Computed values

Formula; Space group; Theory; Electron effective mass [mₑ]
monoclinic C16H14N2O; P2_1/m, monoclinic; r²SCAN+rVV10; 5.40
Na2AsTe2; P212121; r²SCAN+rVV10; 1.00